First-principles data

Y2Ag3SnSe6 (space group C2/m) by r2SCAN -> reflectance at 450 nm 33 %, reflectance at 550 nm 29 %, reflectance at 633 nm 28 %, reflectance at 650 nm 27 %
Zr6TiAs2 (space group P-62m, no. 189) by r2SCAN -> reflectance at 450 nm 47 %, reflectance at 550 nm 60 %, reflectance at 633 nm 60 %, reflectance at 650 nm 60 %
CeFeSi-type GdTiGe by r2SCAN -> reflectance at 450 nm 46 %, reflectance at 550 nm 45 %, reflectance at 633 nm 45 %, reflectance at 650 nm 45 %
ordered Hf0.5Ti0.5Fe (space group P4/mmm, no. 123) by r2SCAN -> reflectance at 450 nm 58 %, reflectance at 550 nm 56 %, reflectance at 633 nm 57 %, reflectance at 650 nm 56 %
SrIrAuGa2 (space group P4/nmm, no. 129) by r2SCAN -> reflectance at 450 nm 64 %, reflectance at 550 nm 63 %, reflectance at 633 nm 63 %, reflectance at 650 nm 63 %
FePd3 (space group Imm2, no. 44) by r2SCAN -> reflectance at 450 nm 62 %, reflectance at 550 nm 63 %, reflectance at 633 nm 66 %, reflectance at 650 nm 66 %
W2Rh9Zn (space group P4/mmm) by r2SCAN -> reflectance at 450 nm 71 %, reflectance at 550 nm 68 %, reflectance at 633 nm 65 %, reflectance at 650 nm 65 %
HfRh (space group Pm-3m, no. 221) by r2SCAN -> reflectance at 450 nm 30 %, reflectance at 550 nm 27 %, reflectance at 633 nm 60 %, reflectance at 650 nm 64 %
Ca6Ag5Sn (space group Immm, no. 71) by r2SCAN -> reflectance at 450 nm 46 %, reflectance at 550 nm 54 %, reflectance at 633 nm 64 %, reflectance at 650 nm 65 %
K3In2Bi2 (space group Immm) by r²SCAN+rVV10 -> reflectance at 450 nm 37 %, reflectance at 550 nm 31 %, reflectance at 633 nm 32 %, reflectance at 650 nm 33 %
HgIn2Bi (space group Fm-3m, no. 225) by r²SCAN+rVV10 -> reflectance at 450 nm 76 %, reflectance at 550 nm 72 %, reflectance at 633 nm 65 %, reflectance at 650 nm 63 %
IrPdAl2 (space group P4/mmm, no. 123) by r2SCAN -> reflectance at 450 nm 33 %, reflectance at 550 nm 47 %, reflectance at 633 nm 56 %, reflectance at 650 nm 58 %